Calculated properties

Within r2SCAN+rVV10, CdMnSe2 (space group P3m1, No. 156) is found to have an energy above hull of 23 meV/atom, a cohesive energy of 3.35 eV/atom and a density of 5.09 g/cm³. Within r2SCAN+U+rVV10, KCdCoCl5 (space group C2/c) is found to have a computed band gap of 3.6 eV. BaMg2AuGa (space group I4mm) was studied in r2SCAN, where its states at the Fermi level per eV per atom of its element (Ba 5d) equals 1.17, its states at the Fermi level per eV per atom of its element (Au 5d) equals 0.072, its states at the Fermi level per eV per atom of its element (Ga 4s) equals 0.046 and its states at the Fermi level per eV per atom of its element (Ga 4p) equals 1.33. Within r2SCAN, Y2Mg17 (space group R-3m, No. 166) is found to have a width of hyperbolic range of 0.00 eV and a mean interband ε2 from 800 to 2500 nm of 62. Within r2SCAN, Ca2Pd4Sn3As (space group P-4m2, No. 115) is found to have a mean Bader charge (Ca) of 1.46 e, a mean Bader charge (Pd) of -0.79 e, a mean Bader charge (Sn) of 0.22 e and a mean Bader charge (As) of -0.42 e. Within r2SCAN+rVV10, Rb3Y2ScS6 (space group C2/m, No. 12) is found to have a gap slope with pressure of -34.7 meV/GPa, a computed gap slope with log volume of 1.75 eV, a computed least direct gap slope with log volume of 0.53 eV and a hydrostatic bulk modulus of 50.4 GPa. Ti2TaZn (space group P4/mmm, No. 123) was studied in r2SCAN, where its absorption of a small sphere in water (400 to 700 nm) equals 13 μm²/μm³ and its absorption of a small sphere in water (700 to 1350 nm) equals 5.3 μm²/μm³. NbV6Ru5 (space group Cmmm, No. 65) was studied in r2SCAN, where its magnetisation equals 0.14 T and its spin polarisation at Fermi level equals 61 %. Ti2PdAl3 (space group P63/mmc, No. 194) was studied in r2SCAN, where its bulk modulus equals 132 GPa. Within r2SCAN, ThMn12 (space group I-4m2, No. 119) is found to have an elastic constant (C11) of 177 GPa, an elastic constant (C12) of -0.1 GPa, an elastic constant (C13) of 32.5 GPa, an elastic constant (C33) of 125 GPa, an elastic constant (C44) of 58.6 GPa and an elastic constant (C66) of 38.0 GPa. Ca3ScRh8 (space group R3m, No. 160) was studied in r2SCAN, where its mean Bader charge (Ca) equals 1.33 e, its mean Bader charge (Sc) equals 1.64 e and its mean Bader charge (Rh) equals -0.71 e. Within r2SCAN, Ta8Mn (space group I4/mmm, No. 139) is found to have a resistivity times mean free path along worst axis of 10.4 ×10⁻¹⁶ Ω m² and a spin polarisation of current of -22 %. Fe6Si5 (space group C2/m) was studied in r2SCAN, where its states at the Fermi level equals 0.47 per eV per atom. Within r2SCAN, FeNi3 (space group Imm2, No. 44) is found to have an elastic constant (C44) of 70.0 GPa, an elastic constant (C55) of 80.9 GPa and an elastic constant (C66) of 67.0 GPa. Within r2SCAN, HoOs2Si2 (space group I4/mmm, No. 139) is found to have an electrons per atom (filled shells, Ho 5d) of 2.1, a band centre from the Fermi level (filled shells, Ho 5d) of -2.95 eV, an electrons per atom (filled shells, Os 5d) of 7.3, a band centre from the Fermi level (filled shells, Os 5d) of -2.71 eV, an electrons per atom (filled shells, Si 3p) of 2.8 and a band centre from the Fermi level (filled shells, Si 3p) of -4.04 eV. CoAl4B2O10 (space group P21/c, No. 14) was studied in r2SCAN+U, where its field gradient Vzz (Co) equals -9.98 ×10²¹ V/m², its field gradient's asymmetry (Co) equals 0.99, its quadrupole coupling size (Co) equals 101 MHz, its highest NQR line (Co) equals 19.4 MHz, its field gradient Vzz (B) equals 0.42 ×10²¹ V/m² and its field gradient's asymmetry (B) equals 0.80. Within r2SCAN+U, Mn3Cr2Sn(PO4)6 (space group P1, No. 1) is found to have a shear modulus of 46.6 GPa, a Young's modulus of 126 GPa, a Poisson ratio of 0.35, a density of 3.68 g/cm³, a hydrostatic bulk modulus of 137 GPa and a universal anisotropy index of 0.61. Within r2SCAN, Nb5Ge3 (space group P63/mcm) is found to have a resistivity times mean free path along worst axis of 34.2 ×10⁻¹⁶ Ω m². Within r2SCAN+rVV10, Na2PtI6 (space group R-3, No. 148) is found to have an energy of formation of -0.7 eV per atom. Within r2SCAN+rVV10, C6H11AlCl2O (space group P-1, No. 2) is found to have an electron mass (at 17° from the normal to the bc plane) of 0.89 m_e, an electron mass (at 24° from [1−10]) of 2.3 m_e and an electron mass (at 12° from [11−1]) of 6.0 m_e. Within r2SCAN, Ni2IrPt (space group P4/mmm) is found to have a plasma frequency of 4.25 eV, a rms Fermi velocity of 3.46 ×10⁵ m/s, a resistivity times mean free path of 10.4 ×10⁻¹⁶ Ω m², a lowest plasma frequency of 2.68 eV, a highest plasma frequency of 4.85 eV and a resistivity times mean free path along best axis of 8.07 ×10⁻¹⁶ Ω m². LaPdPtIn (space group P-3m1) was studied in r2SCAN, where its reflectance (450 nm) equals 43 %, its reflectance (550 nm) equals 38 %, its reflectance (633 nm) equals 51 % and its reflectance (650 nm) equals 55 %. Within r2SCAN+U, Fr2UCl6 (space group P-3m1, No. 164) is found to have a mean electron mass of 16.00 electron masses. Within r2SCAN, Ag3InAl (space group P21/c) is found to have a computed band gap of 0.0 eV. Within r2SCAN, RhPt2Zn (space group P4/mmm, No. 123) is found to have a unscreened plasma energy of free electrons of 5.66 eV, a least unscreened plasma energy over polarisations of 3.64 eV, a plasmonic quality −ε1/ε2 at 633 nm of 0.35, a sunlight absorbed by an opaque piece of 30 %, a daylight through a 10 nm film of 17 % and a width of hyperbolic range of 0.00 eV. RbAgYCl5 (space group C2/c, No. 15) was studied in r2SCAN+rVV10, where its energy of formation equals -2.1 eV per atom. Zr4Mn2In5 (space group P2/m) was studied in r2SCAN, where its electrons per atom (filled shells, Zr 4d) equals 3.2, its band centre from the Fermi level (filled shells, Zr 4d) equals -1.89 eV, its electrons per atom (filled shells, Mn 3d) equals 5.6, its band centre from the Fermi level (filled shells, Mn 3d) equals -2.65 eV, its electrons per atom (filled shells, In 5s) equals 1.1 and its band centre from the Fermi level (filled shells, In 5s) equals -5.92 eV. Within r2SCAN+rVV10 shifted to the HSE06 gap, CsErZnTe3 (space group Cmcm, No. 63) (remark: 4f levels left out) is found to have a computed onset above band gap of 0.24 eV, an onset of direct absorption at 10 per μm of 2.92 eV, a direct absorption at 589 nm of 0.0053 per μm and an efficiency of an ideal solar cell 0.5 μm thick by direct absorption of 14.3 %. Within r2SCAN+rVV10 shifted to the HSE06 gap, CeCl2F2 (space group Cmmm, No. 65) is found to have a refractive index at long wavelengths of 2.11, an electronic permittivity of 4.47, a refractive index at 589 nm of 2.44, a birefringence at long wavelengths of 0.496, a birefringence at 589 nm of 0.880 and an onset of direct absorption at 1 per μm of 2.29 eV. Within HSE06, K2Sc2NpO6 (space group C2/m) is found to have a computed band gap of 3.5 eV. Within r2SCAN, Ca2Ni4GaP3 (space group P-4m2) is found to have an absorption of a small sphere in water (400 to 700 nm) of 28 μm²/μm³ and an absorption of a small sphere in water (700 to 1350 nm) of 7.3 μm²/μm³. Within r2SCAN+U+rVV10, CsNpVI6 (space group P312, No. 149) is found to have an energy of formation of -1.2 eV per atom.